Calculated properties

r²SCAN with HSE06 band edges gives amorphous Al2O3 covered by crystalline Sr (remark: a learned potential made the glass; doubtful) a φBp of 5.252 eV.

r²SCAN with HSE06 band edges gives a NiSi2 contact on Si(110), with interfacial Bi (remark: this method failed its lab check) a φBn of 0.33 eV and a φBp of 0.79 eV.